First-principles data

According to PET-MAD-S 1.6 (machine-learned potential), NiWNb$_{2}$Mo$_{4}$ (space group P4/mmm, #123) has a V/N of 15.7 Å^3/atom.